S incorporated interstitially just under the mixed Al–Ir termination of IrAl(110) (S coverage of 2.0 atoms/nm², most favorable site 2.15 to 4.3 Å beneath the surface) was studied in rev-vdW-DF2 (remark: a whole plane shifted sideways, so it may depend on the slab's size), where its lowest of the three vibrational frequencies of S (host atoms fixed) equals 345 1/cm, its intermediate frequency among the three frozen-host vibrational modes of the sulfur atom equals 420 1/cm and its S vibrational frequency (highest of three modes, frozen lattice) equals 465 1/cm. Within rev-vdW-DF2, S incorporated interstitially just under the mixed Al–Ni termination of NiAl(110) (S coverage of 1.4 atoms/nm², most favorable site 2.15 to 4.3 Å beneath the surface) (remark: a whole plane shifted sideways, so it may depend on the slab's size; metastable, as a structure with a displaced host atom lies lower) is found to have a lowest of the three vibrational frequencies of S (host atoms fixed) of 258 1/cm, an intermediate frequency among the three frozen-host vibrational modes of the sulfur atom of 341 1/cm and a S vibrational frequency (highest of three modes, frozen lattice) of 378 1/cm.